Computed values

r²SCAN gives an O vacancy near the interface of orthorhombic Hf0.5Zr0.5O2(100) on amorphous SiO2 (0.4 Å into the orthorhombic Hf0.5Zr0.5O2 from interface 2, at a site bonded to 1 Hf + 1 Zr) (remark: one site in one model; a metastable level in HSE06; the same calculation in HSE06 missed its lab check) a (+2/+1) charge transition level above the VBM of orthorhombic Hf0.5Zr0.5O2 of 3.83 eV and a (+1/0) charge transition level above the VBM of orthorhombic Hf0.5Zr0.5O2 of 3.75 eV.